DFT results

Q: What does DFT-r2SCAN give for TaNbMnRu (P4mm, #99)?
A: The plasma energy is 4.05 eV, the v_F,rms is 4.63 ×10⁵ m/s, the product of resistivity and mean free path is 15.2 ×10⁻¹⁶ Ω m², the lowest plasma frequency ω_p is 3.11 eV, the max. plasma freq. is 4.44 eV and the product of bulk resistivity and mean free path (ρ_0λ) along the optimal axis is 12.7 ×10⁻¹⁶ Ω m².

Task: estimate the DFT-r2SCAN result for Rh4Pt4Sb (I4/mmm, #139).
Answer: plasma energy 5.65 eV, v_F,rms 4.33 ×10⁵ m/s, product of resistivity and mean free path 7.07 ×10⁻¹⁶ Ω m², lowest plasma frequency ω_p 5.49 eV, max. plasma freq. 5.94 eV and product of bulk resistivity and mean free path (ρ_0λ) along the optimal axis 6.68 ×10⁻¹⁶ Ω m²

Q: What does DFT-r2SCAN give for Pd5AlSb (P4/mmm, #123)?
A: The plasma energy is 3.52 eV, the v_F,rms is 7.35 ×10⁵ m/s, the product of resistivity and mean free path is 31.0 ×10⁻¹⁶ Ω m², the lowest plasma frequency ω_p is 3.12 eV, the max. plasma freq. is 4.22 eV and the product of bulk resistivity and mean free path (ρ_0λ) along the optimal axis is 22.8 ×10⁻¹⁶ Ω m².

Task: estimate the DFT-r2SCAN result for CuGa (P6/mmm, #191).
Answer: plasma energy 6.73 eV, v_F,rms 9.16 ×10⁵ m/s, product of resistivity and mean free path 10.4 ×10⁻¹⁶ Ω m², lowest plasma frequency ω_p 6.32 eV, max. plasma freq. 7.48 eV and product of bulk resistivity and mean free path (ρ_0λ) along the optimal axis 9.07 ×10⁻¹⁶ Ω m²

Task: estimate the DFT-r2SCAN result for VMoFe2 (P4/mmm).
Answer: plasma energy 4.82 eV, v_F,rms 4.46 ×10⁵ m/s, product of resistivity and mean free path 10.4 ×10⁻¹⁶ Ω m², lowest plasma frequency ω_p 4.36 eV, max. plasma freq. 5.04 eV and product of bulk resistivity and mean free path (ρ_0λ) along the optimal axis 9.63 ×10⁻¹⁶ Ω m²

Task: estimate the DFT-r2SCAN result for ScAlGe (Pnma, #62).
Answer: plasma energy 2.96 eV, v_F,rms 4.31 ×10⁵ m/s, product of resistivity and mean free path 27.7 ×10⁻¹⁶ Ω m², lowest plasma frequency ω_p 2.31 eV, max. plasma freq. 3.53 eV and product of bulk resistivity and mean free path (ρ_0λ) along the optimal axis 22.2 ×10⁻¹⁶ Ω m²

Task: estimate the DFT-r2SCAN result for Ca2Cu7Zn (P-4m2, #115).
Answer: plasma energy 5.44 eV, v_F,rms 7.02 ×10⁵ m/s, product of resistivity and mean free path 12.3 ×10⁻¹⁶ Ω m², lowest plasma frequency ω_p 4.49 eV, max. plasma freq. 5.86 eV and product of bulk resistivity and mean free path (ρ_0λ) along the optimal axis 10.9 ×10⁻¹⁶ Ω m²

Task: estimate the DFT-r2SCAN result for La4Ag3Au (Pmm2, #25).
Answer: plasma energy 3.15 eV, v_F,rms 4.00 ×10⁵ m/s, product of resistivity and mean free path 20.9 ×10⁻¹⁶ Ω m², lowest plasma frequency ω_p 3.05 eV, max. plasma freq. 3.30 eV and product of bulk resistivity and mean free path (ρ_0λ) along the optimal axis 19.2 ×10⁻¹⁶ Ω m²

Task: estimate the DFT-r2SCAN result for Au6ZnGe2 (C2/m, #12).
Answer: plasma energy 6.07 eV, v_F,rms 8.98 ×10⁵ m/s, product of resistivity and mean free path 12.4 ×10⁻¹⁶ Ω m², lowest plasma frequency ω_p 5.74 eV, max. plasma freq. 6.40 eV and product of bulk resistivity and mean free path (ρ_0λ) along the optimal axis 11.1 ×10⁻¹⁶ Ω m²

Q: What does DFT-r2SCAN give for Y5PtAu2 (Pbam, #55)?
A: The plasma energy is 2.25 eV, the v_F,rms is 2.39 ×10⁵ m/s, the product of resistivity and mean free path is 26.5 ×10⁻¹⁶ Ω m², the lowest plasma frequency ω_p is 1.62 eV, the max. plasma freq. is 2.74 eV and the product of bulk resistivity and mean free path (ρ_0λ) along the optimal axis is 22.0 ×10⁻¹⁶ Ω m².

Task: estimate the DFT-r2SCAN result for YMn9Si2 (I41/amd, #141).
Answer: plasma energy 1.59 eV, v_F,rms 1.52 ×10⁵ m/s, product of resistivity and mean free path 32.6 ×10⁻¹⁶ Ω m², lowest plasma frequency ω_p 1.57 eV, max. plasma freq. 1.62 eV and product of bulk resistivity and mean free path (ρ_0λ) along the optimal axis 30.8 ×10⁻¹⁶ Ω m²

Q: What does r2SCAN+rVV10 give for Sr6PS4 (Cmcm, #63)?
A: The plasma energy is 0.19 eV, the v_F,rms is 1.65 ×10⁵ m/s, the lowest plasma frequency ω_p is 0.15 eV, the max. plasma freq. is 0.22 eV and the transport spin polarization is 2 %.

Q: What does DFT-r2SCAN give for ScCo2Ni4 (I4/mmm, #139)?
A: The plasma energy is 4.23 eV, the v_F,rms is 2.68 ×10⁵ m/s, the product of resistivity and mean free path is 9.65 ×10⁻¹⁶ Ω m², the lowest plasma frequency ω_p is 4.12 eV, the max. plasma freq. is 4.44 eV and the product of bulk resistivity and mean free path (ρ_0λ) along the optimal axis is 7.34 ×10⁻¹⁶ Ω m².

Task: estimate the DFT-r2SCAN result for Gd4C2Br3 (Pnma).
Answer: plasma energy 1.93 eV, v_F,rms 4.06 ×10⁵ m/s, product of resistivity and mean free path 59.8 ×10⁻¹⁶ Ω m², lowest plasma frequency ω_p 0.06 eV, max. plasma freq. 2.52 eV and product of bulk resistivity and mean free path (ρ_0λ) along the optimal axis 35.4 ×10⁻¹⁶ Ω m²

Q: What does DFT-r2SCAN give for Rh4CuAl3 (Pmmm, #47)?
A: The plasma energy is 4.24 eV, the v_F,rms is 4.55 ×10⁵ m/s, the product of resistivity and mean free path is 13.6 ×10⁻¹⁶ Ω m², the lowest plasma frequency ω_p is 4.06 eV, the max. plasma freq. is 4.46 eV and the product of bulk resistivity and mean free path (ρ_0λ) along the optimal axis is 11.7 ×10⁻¹⁶ Ω m².

Task: estimate the DFT-r2SCAN result for Y5Rh4Si10 (P4/mbm, #127).
Answer: plasma energy 3.08 eV, v_F,rms 4.08 ×10⁵ m/s, product of resistivity and mean free path 23.1 ×10⁻¹⁶ Ω m², lowest plasma frequency ω_p 2.08 eV, max. plasma freq. 4.46 eV and product of bulk resistivity and mean free path (ρ_0λ) along the optimal axis 11.6 ×10⁻¹⁶ Ω m²